Task: estimate the DLPNO-CCSD(T)/CBS//B3LYP-D4 plus ωB97M-V/SMD solvation result for the reaction HCl + Al(NH₂)₂(NH₃)(NHAl(NH₂)₂(NH₃)) → AlCl(NH₂)₂(NH₃) + Al(NH₂)₃(NH₃) in aqueous solution (1 M undissociated species in pure water, implicit solvent only) (remark: checked against only a few measurements).
Answer: ΔG of reaction (25 °C) -102.6 kJ/mol

Task: estimate the r²SCAN-D4/SMD//B3LYP-D4 result for the reaction HF + SiF₃(Si(GeH₃)₂(SiH₃)) → SiF₄ + SiH(GeH₃)₂(SiH₃) in aqueous solution (1 M undissociated species in pure water, implicit solvent only) (remark: checked against only a few measurements; the continuum hydrates HF too weakly).
Answer: ΔG of reaction (25 °C) -117.4 kJ/mol

Task: estimate the PBE0-D3(BJ)/SMD//B3LYP-D4 result for the reaction of SiH₂(NH₂)₂ with H₂O in water to give SiH(OH)(NH₂)₂ and H₂ (1 M undissociated species in pure water, implicit solvent only) (remark: checked against only a few measurements).
Answer: ΔG of reaction (25 °C) -81.4 kJ/mol

Q: What does LC-ωPBE-D3(BJ)/SMD//B3LYP-D4 give for the aqueous reaction H3PO4 + Si(OH)2(CH2OH)(OSiH3) → Si(OH)2(CH2OH)(OP(O)(OH)2) + SiH3(OH) (undissociated molecules at 1 mol/L in pure water, no explicit solvent) (remark: checked against only a few measurements)?
A: The ΔG of reaction (25 °C) is -1.9 kJ/mol.

Q: What does DLPNO-CCSD(T)/CBS//B3LYP-D4 plus ωB97M-V/SMD solvation give for the reaction of HOCl with GeH(GeH₃)₃ in water to give HCl and Ge(OH)(GeH₃)₃ (1 M undissociated species in pure water, implicit solvent only) (remark: checked against only a few measurements)?
A: The ΔG of reaction (25 °C) is -267.2 kJ/mol.

Q: What does ωB97M-V/C-PCM//B3LYP-D4 give for the aqueous reaction H2O2 + Al(OH)2(AsH2)(H2O) → H2O + Al(OH)2(OAsH2)(H2O) (undissociated molecules at 1 mol/L in pure water, no explicit solvent) (remark: checked against only a few measurements)?
A: The ΔG of reaction (25 °C) is -376.6 kJ/mol.

Q: What does r²SCAN-D4/SMD//B3LYP-D4 give for the reaction of HCl with Ge(OH)(GeH₃)₂(OGeH₃) in water to give GeH₃(OH) and GeCl(OH)(GeH₃)₂ (1 M undissociated species in pure water, implicit solvent only) (remark: checked against only a few measurements)?
A: The ΔG of reaction (25 °C) is -53.0 kJ/mol.

Q: What does LC-ωPBE-D3(BJ)/SMD//B3LYP-D4 give for the aqueous reaction HF + Al(OH)2(NHAlCl2(H2O))(H2O) → Al(OH)2(NH2)(H2O) + AlFCl2(H2O) (undissociated molecules at 1 mol/L in pure water, no explicit solvent) (remark: checked against only a few measurements; the continuum hydrates HF too weakly)?
A: The ΔG of reaction (25 °C) is -73.9 kJ/mol.

Task: estimate the ωB97M-V/SMD//B3LYP-D4 result for the reaction of CH₃C(O)OOH with GeF(OH)₂(GeH₃) in water to give CH₃COOH and GeF(OH)₂(OGeH₃) (1 M undissociated species in pure water, implicit solvent only) (remark: checked against only a few measurements).
Answer: ΔG of reaction (25 °C) -355.6 kJ/mol and electronic energy of reaction -361.8 kJ/mol

Task: estimate the r²SCAN-D4/SMD//B3LYP-D4 result for the reaction of HOCl with SiH(OH)(GeH₃)₂ in water to give HCl and SiH(OH)(GeH₃)(OGeH₃) (1 M undissociated species in pure water, implicit solvent only) (remark: checked against only a few measurements).
Answer: ΔG of reaction (25 °C) -362.9 kJ/mol

Task: estimate the LC-ωPBE-D3(BJ)/SMD//B3LYP-D4 result for the reaction H₂O + Si(OH)₃(Si(GeH₃)(SiH₃)₂) → Si(OH)₄ + SiH(GeH₃)(SiH₃)₂ in aqueous solution (1 M undissociated species in pure water, implicit solvent only) (remark: checked against only a few measurements).
Answer: ΔG of reaction (25 °C) -99.5 kJ/mol

Q: What does ωB97M-V/SMD//B3LYP-D4 give for the reaction CH₃C(O)OOH + SiF₃(Si(GeH₃)(SiH₃)₂) → CH₃COOH + SiF₃(OSi(GeH₃)(SiH₃)₂) in aqueous solution (1 M undissociated species in pure water, implicit solvent only) (remark: checked against only a few measurements)?
A: The ΔG of reaction (25 °C) is -501.1 kJ/mol and the electronic energy of reaction is -507.0 kJ/mol.